Calculated properties

r2SCAN on r2SCAN+rVV10 geometries gives a t-ZrO₂ (001) slab in vacuum (P42/nmc, 6 cation layers) (hkl in the 3.6 × 3.6 × 5.2 Å cell setting, 2 HF/26 Å² adsorbed on each face) (remark: not checked against measurements; it may have no barrier to the lower form; sensitive to the arrangement of H; only metastable) a magnitude of the vacuum potential step across the slab of 0.01 eV.